DFT results

We ran r²SCAN on Cu1 N1 O3 (R-3c) and found that its Cu c-axis RMS displacement at 298 K is 0.119 Å, its Cu RMS displacement ⊥ c at 298 K is 0.123 Å, its N c-axis RMS displacement at 298 K is 0.119 Å, its N RMS displacement ⊥ c at 298 K is 0.102 Å, its O c-axis RMS displacement at 298 K is 0.138 Å and its O RMS displacement ⊥ c at 298 K is 0.114 Å.

We ran r²SCAN on Cu1 Li2 O8 W2 (P-1) and found that its Li a-axis RMS displacement at 298 K is 0.112 Å, its root-mean-square displacement of lithium atoms along b at 298 K is 0.110 Å, its Li c-axis RMS displacement at 298 K is 0.118 Å, its Cu a-axis RMS displacement at 298 K is 0.083 Å, its root-mean-square displacement of copper atoms along b at 298 K is 0.069 Å and its Cu c-axis RMS displacement at 298 K is 0.097 Å.

When Hg3 S4 Tl2 (C2/c) is calculated with r²SCAN+rVV10, the S a-axis RMS displacement at 298 K is 0.142 Å, the root-mean-square displacement of sulfur atoms along b at 298 K is 0.124 Å and the S c-axis RMS displacement at 298 K is 0.144 Å.

When Ag2 As1 O6 V1 (P-1) is calculated with r²SCAN, the Ag a-axis RMS displacement at 298 K is 0.176 Å, the root-mean-square displacement of silver atoms along b at 298 K is 0.175 Å, the Ag c-axis RMS displacement at 298 K is 0.212 Å, the V a-axis RMS displacement at 298 K is 0.080 Å, the root-mean-square displacement of vanadium atoms along b at 298 K is 0.107 Å and the V c-axis RMS displacement at 298 K is 0.094 Å.

We ran r²SCAN+U on Co1 Mn1 O6 Y2 (P21/c) and found that its Y a-axis RMS displacement at 298 K is 0.068 Å, its root-mean-square displacement of yttrium atoms along b at 298 K is 0.062 Å, its Y c-axis RMS displacement at 298 K is 0.069 Å, its Co a-axis RMS displacement at 298 K is 0.063 Å, its root-mean-square displacement of cobalt atoms along b at 298 K is 0.064 Å and its Co c-axis RMS displacement at 298 K is 0.061 Å.

We ran r²SCAN on huntite-type GdAl3(BO3)4 and found that its Gd c-axis RMS displacement at 298 K is 0.071 Å, its Gd RMS displacement ⊥ c at 298 K is 0.072 Å, its Al c-axis RMS displacement at 298 K is 0.061 Å, its Al RMS displacement ⊥ c at 298 K is 0.058 Å, its B c-axis RMS displacement at 298 K is 0.071 Å and its B RMS displacement ⊥ c at 298 K is 0.059 Å.

When C4H6Mn2O6 (P21/c) is calculated with r²SCAN+U+rVV10, the Mn a-axis RMS displacement at 298 K is 0.119 Å, the root-mean-square displacement of manganese atoms along b at 298 K is 0.099 Å, the Mn c-axis RMS displacement at 298 K is 0.102 Å, the H a-axis RMS displacement at 298 K is 0.180 Å, the root-mean-square displacement of hydrogen atoms along b at 298 K is 0.248 Å and the H c-axis RMS displacement at 298 K is 0.266 Å.

When Bi1 K2 La1 Te4 (P2/m) is calculated with r²SCAN+rVV10, the K a-axis RMS displacement at 298 K is 0.152 Å, the root-mean-square displacement of potassium atoms along b at 298 K is 0.148 Å, the K c-axis RMS displacement at 298 K is 0.139 Å, the La a-axis RMS displacement at 298 K is 0.113 Å, the root-mean-square displacement of lanthanum atoms along b at 298 K is 0.100 Å and the La c-axis RMS displacement at 298 K is 0.122 Å.